DFT results

Q: What does r2SCAN give for CuIrS4 (P21/c)?
A: The average partial charge on copper by Bader partitioning is 0.63 e, the average partial charge on iridium by Bader partitioning is 0.58 e and the average partial charge on sulfur by Bader partitioning is -0.30 e.

Q: What does r2SCAN give for Sc₄CuGa₃ (Pmm2)?
A: The 3d orbital population per Sc atom (occupied states) is 1.8, the E_F-referenced center of mass of the occupied Sc 3d partial DOS is -1.51 eV, the 3d orbital population per Cu atom (occupied states) is 9.7, the E_F-referenced center of mass of the occupied Cu 3d partial DOS is -3.36 eV, the 4s orbital population per Ga atom (occupied states) is 1.2 and the E_F-referenced center of mass of the occupied Ga 4s partial DOS is -6.55 eV.

Q: What does r2SCAN give for Co₅ZnGa₄ (P4/mmm)?
A: The closest Co–Ga contact distance is 2.44 Å and the closest Co–Zn contact distance is 2.50 Å.

Q: What does r2SCAN give for Y₆Ir₅Ag (Immm)?
A: The average partial charge on yttrium by Bader partitioning is 1.68 e, the average partial charge on iridium by Bader partitioning is -1.83 e and the average partial charge on silver by Bader partitioning is -0.91 e.